Calculated properties

The reaction SiH(NMe2)3 → Si(NMe2)3* + H* (SiH(NMe2)3 = tris(dimethylamino)silane) at a full inhibitor layer of butanethiol (bound by BuSH → C4H9S* + ½ H2; 6.1 per nm²), less one molecule per cell, on bare Cu(111) (1.48 nm² cell) was studied in optB88-vdW//r2SCAN+rVV10 (remark: not checked against measurements; a surface atom is drawn up, over an unknown barrier; from a constrained structure, not a true saddle), where its saddle-point energy relative to the isolated reactants equals 2.45 eV, its energy barrier with respect to the adsorbed state equals 3.17 eV and its inhibitor-induced shift in transition-state energy (inhibited minus uninhibited surface, each at its best site) equals 3.08 eV.

The reaction Mo(MeCp)(CO)2(NO) → Mo(MeCp)(CO)(NO)* + CO (Mo(MeCp)(CO)2(NO) = dicarbonyl(methylcyclopentadienyl)(nitrosyl)molybdenum) at a full inhibitor layer of acetic acid (bound by AcOH + OH* → C2H3O2* + H2O; 3.4 per nm²) on a-SiO$_{2}$ with a surface OH coverage of 4.1 per nm² (1.45 nm² supercell) was studied in r2SCAN+rVV10 (remark: not checked against measurements; an unconfirmed saddle; one patch of a glass that a learned potential made; the slab has a lower form), where its saddle-point energy relative to the isolated reactants equals 1.30 eV, its energy barrier with respect to the adsorbed state equals 2.04 eV and its inhibitor-induced shift in transition-state energy (inhibited minus uninhibited surface, each at its best site) equals 0.50 eV.

The reaction HfCl4 → HfCl3* + Cl* at a full inhibitor layer of (dimethylamino)dimethyl(3,3,3-trifluoropropyl)silane (bound by SiMe2(C2H4CF3)(NMe2) → SiC7H15NF3* + ½ H2; 1.9 per nm²), less one molecule per cell, on bare Ru(0001) (1.57 nm² cell) was studied in r2SCAN+rVV10 (remark: not checked against measurements; an unconfirmed saddle; the inhibitors move aside, over an unknown barrier), where its saddle-point energy relative to the isolated reactants equals -2.79 eV, its energy barrier with respect to the adsorbed state equals 0.41 eV and its inhibitor-induced shift in transition-state energy (inhibited minus uninhibited surface, each at its best site) equals 0.03 eV.

The reaction Ru(tmm)(CO)3 → Ru(tmm)(CO)2* + CO* (Ru(tmm)(CO)3 = tricarbonyl(trimethylenemethane)ruthenium) on W(110) surface covered by half a monolayer of oxygen on triply coordinated sites in a (2×1) pattern (1.13 nm² supercell) was studied in r2SCAN+rVV10 (remark: this method missed its lab check on barriers; a lower path may exist; the saddle may be that of another motion), where its saddle-point energy relative to the isolated reactants equals -0.91 eV.

Within optB88-vdW//r2SCAN+rVV10, the reaction Ru(cymene)(chd) → Ru(chd)* + cymene* (Ru(cymene)(chd) = (1,3-cyclohexadiene)(p-cymene)ruthenium) at a full inhibitor layer of butanethiol (bound by BuSH → C4H9S* + ½ H2; 5.6 per nm²), less one molecule per cell, on TiN(100) (clean surface) (1.78 nm² supercell) (remark: not checked against measurements; a surface atom is drawn up, over an unknown barrier; from a constrained structure, not a true saddle; its electronic state is in doubt; the reference layer relaxed to a lower form) is found to have a saddle-point energy relative to the isolated reactants of 5.98 eV, an energy barrier with respect to the adsorbed state of 6.92 eV and an inhibitor-induced shift in transition-state energy (inhibited minus uninhibited surface, each at its best site) of 6.36 eV.

The reaction O-H* + Hf(NO3)4 → O-Hf(NO3)3* + HNO3 at a full inhibitor layer of (dimethylamino)trimethylsilane (bound by SiMe3(NMe2) + H* → SiC3H9* + C2H7N; 2.5 per nm²), less one molecule per cell, on amorphous HfO2 with 6.7 OH per nm² (1.19 nm² cell) was studied in optB88-vdW//r2SCAN+rVV10 (remark: not checked against measurements; from a constrained structure, not a true saddle; one patch of a glass that a learned potential made; the true top may be higher), where its saddle-point energy relative to the isolated reactants equals -0.84 eV, its energy barrier with respect to the adsorbed state equals 1.30 eV and its inhibitor-induced shift in transition-state energy (inhibited minus uninhibited surface, each at its best site) equals 0.68 eV.

Within r2SCAN+rVV10, the reaction C4H10N* + H2 → BuNH2 + H* at a full inhibitor layer of butylamine (bound by BuNH2 → C4H10N* + ½ H2; 5.9 per nm²) on clean Mo(110) (1.54 nm² supercell) (remark: this method missed its lab check on layers' densities and losses; a barrierless path may exist; a higher saddle may lie on the way) is found to have a saddle-point energy relative to the isolated reactants of 0.21 eV and a largest barrier from a minimum on the path itself of 1.63 eV.

The reaction O-H* + Ru(EtCp)2 → O-Ru(EtCp)* + EtCpH (Ru(EtCp)2 = bis(ethylcyclopentadienyl)ruthenium) at a full inhibitor layer of bis(dimethylamino)dimethylsilane (bound by SiMe2(NMe2)2 + H* → SiC4H12N* + C2H7N; 2.0 per nm²), less one molecule per cell, on amorphous MoO$_{3}$ with an OH density of 4.1 nm⁻², as a model of native Mo oxide (1.46 nm² supercell) was studied in HSE06-D3(BJ)//r2SCAN+rVV10 (remark: not checked against measurements; from a constrained structure, not a true saddle; one patch of a glass that a learned potential made), where its saddle-point energy relative to the isolated reactants equals 1.50 eV and its inhibitor-induced shift in transition-state energy (inhibited minus uninhibited surface, each at its best site) equals 1.65 eV.

The reaction Ru(tmm)(CO)3 → Ru(tmm)(CO)2* + CO (Ru(tmm)(CO)3 = tricarbonyl(trimethylenemethane)ruthenium) at a full inhibitor layer of 3-hexyne (bound by hexyne + H* → C6H11*; 2.8 per nm²), less one molecule per cell, on wurtzite-type CoO(0001) surface with a bridging OH coverage of 5.7 nm⁻² (model of the native oxide of Co) (1.40 nm² supercell) was studied in optB88-vdW//r2SCAN+rVV10 (remark: not checked against measurements; an unconfirmed saddle; this method nearly closes the oxide's gap), where its saddle-point energy relative to the isolated reactants equals 0.70 eV, its energy barrier with respect to the adsorbed state equals 1.50 eV and its inhibitor-induced shift in transition-state energy (inhibited minus uninhibited surface, each at its best site) equals 0.07 eV.